{"compound": "vacuum-separated HfO2 (111) slab containing 5 cation planes and constructed from the non-centrosymmetric orthorhombic structure (space group Pca2_1)", "system": "polar axis c, with 1 × (3 O replaced by 2 N) on each face per 45 Å² cell", "method": "r2SCAN+rVV10", "remark": "not checked against measurements; includes the effect of the field from its faces' net charge", "excess stress per surface in the direction of the 7.11 Å cell edge (positive values tensile) [N/m]": 3.93, "excess in-plane normal force per unit width per face perpendicular to the 7.11 Å cell edge (positive in tension) [N/m]": 1.40, "magnitude of the excess shear force per unit length per face along the 7.11 Å cell edge [N/m]": 0.26}